Computed values

ThMnNi4 in P-62m by r2SCAN meta-GGA → formation energy from the elements -0.31 eV/atom
triclinic Al4Zn2Cu2Te9 in P1, no. 1 by r2SCAN+rVV10 → cell volume per atom 28.6 Å³/atom
rhombohedral NiCuF6 in R-3, no. 148 by r2SCAN+U → magnetic moment 0.12 μB per atom
Na3BO3 in Pmmn by HSE06 hybrid DFT → calculated minimum direct energy gap 4.95 eV